First-principles data

Ga5P2As2Sb (C2), (100) surface, 17.9 Å film / r²SCAN / surface formation energy 1.1 J m⁻²
ordered Zr2Al0.25In0.75 (No. 44) / r2SCAN+SOC (remark: doubtful: it includes the strain energy of another functional's geometry) / energy of mixing ΔE_mix (reference states: Zr2In and Zr2Al, both in space group P63/mmc) 3.223 meV per atom
CdCl2 (R-3m), sheet, 3 layers / PET-MAD-S 1.6+D3(BJ) (machine-learned potential) / energy of cleavage 0.2 J m⁻²
Y2FeGa6 intermetallic (No. 225), (111) slab, t_film = 19.8 Å / HSE (remark: doubtful) / work function φ 4.3 eV